First-principles data

With DFT (PBEsol), we obtain for AsIn4P2Sb (P3m1, no. 156) an average volume per atom of 28.3 Å^3/atom.